First-principles data

Formula & Symmetry & Functional & Result \\
\hline
K$_{2}$TlTiCl$_{6}$ & P$\bar{1}$, triclinic & DFT-HSE06 & calculated min. direct gap 2.81 eV; calculated band gap with SOC 2.67 eV \\
Cs4Ca3F10 & I4/mmm & r2SCAN with spin–orbit coupling & valence-band spin-splitting energy 0.00 meV; valence-band linear Rashba/Dresselhaus spin-splitting coefficient 0.00 eV Å; spin splitting Δ$_{CB}$ 0.00 meV; spin-splitting strength α in the conduction band 0.00 eV Å \\
HoCoGa$_{5}$ & P4/mmm, tetragonal & DFT-r2SCAN & bare plasma frequency ω$_{pl}$ 4.80 eV; root-mean-square Fermi velocity 7.59 ×10⁵ m/s; ρ$_{0}$ × λ 16.7 ×10⁻¹⁶ Ω m²; smallest intraband plasma frequency 3.62 eV; maximum plasma frequency 5.30 eV; ρλ along the most favorable axis 13.8 ×10⁻¹⁶ Ω m² \\
Mg$_{2}$Zn & I4/mcm, tetragonal & DFT-r2SCAN & reflectivity for light of wavelength 450 nm 84 %; reflectivity for light of wavelength 550 nm 85 %; reflectivity for light of wavelength 633 nm 84 %; reflectivity for light of wavelength 650 nm 84 % \\
Pd5Ga3 & Pbam & DFT-r2SCAN & g(E$_{F}$) 0.39 per eV per atom \\
Ag4Ga2Al3 & P3m1 & DFT-r2SCAN & reflectivity for light of wavelength 450 nm 78 %; reflectivity for light of wavelength 550 nm 85 %; reflectivity for light of wavelength 633 nm 86 %; reflectivity for light of wavelength 650 nm 85 % \\
Ru$_{2}$O$_{2}$F$_{3}$ & C2/c, monoclinic & r2SCAN shifted to the HSE06 gap & calculated absorption onset relative to the band gap 0.09 eV; optical absorption edge at 10 μm⁻¹ (direct transitions only) 1.18 eV; coefficient of direct absorption for 589 nm light 28 per μm; theoretical maximum power conversion efficiency of a 0.5 μm thick solar cell from direct absorption 30.0 % \\
iridium(III) sulfate & R$\bar{3}$, rhombohedral & r2SCAN with spin–orbit coupling & r²SCAN energy gap with spin-orbit interaction 2.34 eV \\
MnFe$_{3}$Te$_{4}$ & Cm, monoclinic & DFT-r2SCAN & magnetic moment per atom 0.00 Bohr magnetons per atom \\
PdNaBr₅ & No. 15 & DFT-HSE06 & calculated energy gap 0.46 eV \\
SrRu$_{2}$O$_{8}$ & C2/c, monoclinic & DFT-r2SCAN & bare plasma frequency ω$_{pl}$ 0.81 eV; root-mean-square Fermi velocity 0.84 ×10⁵ m/s; ρ$_{0}$ × λ 70.7 ×10⁻¹⁶ Ω m²; smallest intraband plasma frequency 0.64 eV; maximum plasma frequency 0.93 eV; ρλ along the most favorable axis 54.5 ×10⁻¹⁶ Ω m² \\
Mg$_{8}$Ga$_{2}$Ge & C2/m, monoclinic & DFT-r2SCAN & average QTAIM charge of Mg 1.30 e; average QTAIM charge of Ga -3.60 e; average QTAIM charge of Ge -3.21 e \\
NbVF$_{6}$ & Fm$\bar{3}$m, cubic & DFT-HSE06 & calculated min. direct gap 2.05 eV \\
Y$_{4}$SbTe$_{2}$Se & P2/m, monoclinic & r2SCAN+rVV10 & Fermi-level density of states g(E$_{F}$) in the presence of SOC 0.43 per eV per atom \\
Rh$_{2}$AuGa & P4/mmm, tetragonal & DFT-r2SCAN & Fermi-level density of states g(E$_{F}$) in the presence of SOC 0.73 per eV per atom \\
SrCoPuO$_{6}$ & P$\bar{3}$1c, trigonal & r2SCAN+U & formation energy from the elements -2.23 eV atom⁻¹ \\